First-principles data

AlB2P3 in Cmc21 was studied in AM05, where its theoretical largest gap near EF equals 1.021 eV and its theoretical ε(lowest unoccupied) − ε(highest occupied) equals 1.021 eV.